Simulation summary

DFT-r2SCAN gives hexagonal Sr2CuZn2P3 (P63/mmc, #194) a net magnetic moment of 0.00 μB per atom. r2SCAN+rVV10 predicts that rhombohedral magnesium silicofluoride (R-3, #148) has a net magnetic moment of 0.00 μB per atom.